DFT (LDA) run on rhombohedral ordered Zr0.4Ti0.6N (#166), phosphorus atom occupying a nitrogen lattice site (site 3 of 3), 20% P-doped finished: density of states within about 0.4 eV of the Fermi level = 0.444 states/eV per atom
DFT-r2SCAN run on monoclinic HfW2NbO8 (hafnium tungsten niobium oxide) (#10), neutral tungsten monovacancy, relative to the pure elements, supercell of 24 atoms finished: formation energy = 0.27 eV
DFT-PBE run on rhombohedral SnPbSi6 (tin lead silicide) (#160) finished: lattice constant a = 8.221 Å, lattice constant c = 9.957 Å
DFT-PBE run on MgGeN2 (P3m1), neutral N vacancy (next to 3 Ge and 1 Mg), under +2% of biaxial strain in the (0001) plane (on the ordered crystal's own axes), 36-atom cell (remark: doubtful) finished: net spin moment of the cell = 0.119 μB, largest spin moment on one atom = 0.016 μB
DFT-PBEsol run on θ-alumina finished: calculated smallest direct gap = 4.997 eV; vs experiment: Al2O3 (hR10, R-3c): band gap = 8.7 eV (ceramic, >99% purity)
DFT-PBE run on hexagonal TaNb2N3 (tantalum niobium nitride) (#187), neutral nitrogen monovacancy (next to 6 Nb), relative to the pure elements, supercell of 24 atoms (remark: doubtful: it includes the strain energy of another functional's geometry) finished: formation energy = 4.78 eV
PBE+D3(BJ) run on rhombohedral ordered InTe0.5Se0.5 (#160), 2D slab, 3 monolayers (remark: doubtful) finished: electron affinity = 4.33 eV
PET-OMat-S (machine-learned potential) run on orthorhombic Hf2ZrTi2N5 (hafnium zirconium titanium nitride) (#44), (010) surface, thickness t = 4.4 Å finished: surface energy = 1.15 J/m²
DFT-PBEsol run on tetragonal nonacobalt octasulfide (Co9S8) (#139), nickel atom occupying a cobalt lattice site (6-fold site), substituted fraction x = 1/18 finished: substitution energy = 0.46 eV
DFT (LDA) run on SnGeN2 (Ima2) finished: lattice constant a = 5.586 Å, lattice constant b = 7.625 Å, lattice constant c = 5.056 Å, density = 6.766 g/cm³, mean distance to the nearest neighbour = 1.942 Å, mean distance from Ge to its 4 nearest neighbours = 1.863 Å
DFT (LDA) run on Si3C (P3m1), neutral H interstitial, 36-atom cell, Si-rich (remark: doubtful: it includes the strain energy of another functional's geometry) finished: formation energy = 0.12 eV
PBE+D3(BJ) run on tetragonal bismuth pentafluoride (BiF5) (#87) finished: calculated band gap = 1.92 eV
DFT-PBEsol run on (010) orthorhombic Ru-Ni-Al compound Ru2NiAl3 surface (#65), thickness t = 18.5 Å finished: surface energy = 2.48 J/m²
DFT-r2SCAN run on triclinic SnGe4Si7 (#1), neutral tin antisite on the silicon site (site 1 of 7), supercell size: 24 atoms finished: mean outward shift of the defect site's first shell of neighbours = 0.147 Å, largest shift of a host atom = 0.204 Å
LDA (VWN) run on hcp Mg (P63/mmc), (10-10) surface, 5.5 Å film finished: density of states within about 0.2 eV of the Fermi level = 0.515 states/eV per atom
LAK run on hexagonal Ba-Sn compound BaSn3 (#194), neutral nitrogen interstitial defect, Sn-rich case, periodic cell with 24 atoms (remark: doubtful: it includes the strain energy of another functional's geometry) finished: formation energy = 1.49 eV
DFT-r2SCAN run on monoclinic ordered In0.5Ga0.5Sb (#8) finished: volume = 25.6 Å³ per atom
DFT-PBEsol run on monoclinic MgCdZnO3 (magnesium cadmium zinc oxide) (#11) finished: volume = 10.7 Å³ per atom
SevenNet-l3i5 (machine-learned potential) run on Ba3SnS5 (I4/mcm), neutral S vacancy (6-fold site), 36-atom cell, from the pure elements finished: formation energy = 0.86 eV
DFT-PBE run on monoclinic ordered In0.8Al0.2As (#8) finished: shear modulus (Hill average) = 27.56 GPa, Young's modulus (Hill average) = 70.48 GPa, Poisson's ratio (Hill average) = 0.279, Vickers hardness (empirical estimate) = 4.161 GPa, longitudinal speed of sound in a polycrystal = 4.202 km/s, transverse speed of sound in a polycrystal = 2.328 km/s
DFT-r2SCAN run on In6P2Sb3As (Pmm2) finished: volume = 30.8 Å³ per atom
HSE06@PBE run on Mg2Be4P3N (Cm), (010) surface, 3.5 Å film finished: ionization energy = 5.80 eV
vdW-DF run on tetragonal Ba3GeO5 (#140) (remark: doubtful: it includes the strain energy of another functional's geometry) finished: formation energy = -2.67 eV per atom
DFT-r2SCAN run on rhombohedral RuNiGe4 (ruthenium nickel germanide) (#166) finished: density of states within about 0.2 eV of the Fermi level = 0.431 states/eV per atom